Calculated properties

gaseous GaMe2(NH2), name: amidodimethylgallium by binary-encounter-Bethe (BEB) theory on G0W0 levels//ωB97X-D3(BJ) (remark: not checked against measurements) → electron energy E_max at peak ionization cross section 74 eV
gaseous SiF3(NHtBu), name: (tert-butylamino)trifluorosilane by binary-encounter-Bethe (BEB) theory on G0W0 levels//ωB97X-D3(BJ) (remark: not checked against measurements) → electron energy E_max at peak ionization cross section 88 eV
gaseous SiCl(NHMe), name: chloro(methylamido)silicon by binary-encounter-Bethe (BEB) theory on G0W0 levels//ωB97X-D3(BJ) (remark: not checked against measurements) → electron energy E_max at peak ionization cross section 67 eV
gaseous SnMe3Et, name: ethyltrimethyltin by binary-encounter-Bethe (BEB) theory on G0W0 levels//ωB97X-D3(BJ) (remark: not checked against measurements) → electron energy E_max at peak ionization cross section 67 eV
gaseous GeMe3, name: trimethylgermanium by binary-encounter-Bethe (BEB) theory on G0W0 levels//ωB97X-D3(BJ) (remark: not checked against measurements) → electron energy E_max at peak ionization cross section 65 eV
gaseous ZnCl2(NMe3), name: dichloro(trimethylamine)zinc by binary-encounter-Bethe (BEB) theory on G0W0 levels//ωB97X-D3(BJ) (remark: not checked against measurements) → electron energy E_max at peak ionization cross section 78 eV
gaseous SnCl3(OSiMe3), name: trichloro(trimethylsiloxo)tin by binary-encounter-Bethe (BEB) theory on G0W0 levels//ωB97X-D3(BJ) (remark: not checked against measurements) → electron energy E_max at peak ionization cross section 70 eV
gaseous ZnMe(CH2SiMe3), name: methyl(trimethylsilylmethyl)zinc by binary-encounter-Bethe (BEB) theory on G0W0 levels//ωB97X-D3(BJ) (remark: not checked against measurements) → electron energy E_max at peak ionization cross section 72 eV